DFT results

* Pt$_2$AgTe$_3$(0001) slab in #164, 5.2 Å thick: PBEsol surface energy 0.26 J/m2
* CaPdNiAl$_5$(100) slab in #44, 9.8 Å thick: HSE06 (remark: doubtful: it includes the strain energy of another functional's geometry) surface energy 1.41 J/m2
* CsRb4Br5 in I4/mmm, (100) surface, 9.8 Å film: optB88-vdW (remark: doubtful: it includes the strain energy of another functional's geometry) surface energy 0.29 J/m2
* In$_2$Ga$_2$STe$_5$(010) slab in #8, 4.2 Å thick: HSE06 surface energy 0.16 J/m2
* Hf$_2$ZrIn$_3$(010) slab in #65, 13.1 Å thick: PBEsol surface energy 1.48 J/m2
* GaAlBAs3 in Imm2, (100) surface, 7.5 Å film: PBEsol surface energy 0.75 J/m2
* TiNbGe(100) slab in #139, 11.2 Å thick: r²SCAN surface energy 2.24 J/m2
* MgTiO$_3$(100) slab in #2, 15.1 Å thick: HSE06 surface energy 0.81 J/m2
* WCr$_4$(110) slab in #87, 13.7 Å thick: LDA (remark: doubtful: it includes the strain energy of another functional's geometry) surface energy 3.71 J/m2
* ThCuPO(101) slab in #129, 10.5 Å thick: HSE12s+SOC (remark: doubtful: it includes the strain energy of another functional's geometry) surface energy 1.45 J/m2
* NiV$_2$S$_4$(001) slab in #12, 5.2 Å thick: PBEsol surface energy 1.61 J/m2
* InAl$_2$As$_3$(100) slab in #36, 12.3 Å thick: HSE12s (remark: doubtful: it includes the strain energy of another functional's geometry) surface energy 0.71 J/m2
* Ti$_3$MoRh$_2$(10$\bar{1}$0) slab in #164, 3.8 Å thick: PBEsol surface energy 2.70 J/m2
* Y3RhPd2InSn2 in Amm2, (110) surface, 3.6 Å film: SevenNet-0 (machine-learned potential) surface energy 1.06 J/m2
* Ta$_5$W$_6$Mo(001) slab in #71, 20.3 Å thick: HSE06 (remark: doubtful: it includes the strain energy of another functional's geometry) surface energy 3.26 J/m2
* Ca$_2$YAu$_2$AgIn$_3$(010) slab in #38, 13.5 Å thick: PBEsol surface energy 1.04 J/m2
* ZrTiN(001) slab in #12, 19.7 Å thick: r²SCAN surface energy 1.84 J/m2
* ZrMoGe(001) slab in #62, 4.1 Å thick: PET-OMat-S (machine-learned potential) surface energy 2.04 J/m2
* Pd2AuCu2 in C2/m, (001) surface, 8.6 Å film: r2SCAN+SOC (remark: doubtful: it includes the strain energy of another functional's geometry) surface energy 1.72 J/m2
* ZrPd4Al3 in R-3m, (10-10) surface, 6.3 Å film: rev-vdW-DF2 (remark: doubtful: it includes the strain energy of another functional's geometry) surface energy 1.75 J/m2
* AgIn$_2$PSe$_2$(100) slab in #119, 4.2 Å thick: MS1 (remark: doubtful: it includes the strain energy of another functional's geometry) surface energy 0.35 J/m2
* tetragonal KBH$_4$(001) slab, 6.5 Å thick: r²SCAN surface energy 0.14 J/m2
* Ti$_4$Ag$_3$(110) slab in #139, 4.1 Å thick: PBEsol surface energy 1.80 J/m2
* Rb2PdH4 in P42/mnm, (100) surface, 5.8 Å film: r2SCAN+D3(BJ) surface energy 0.27 J/m2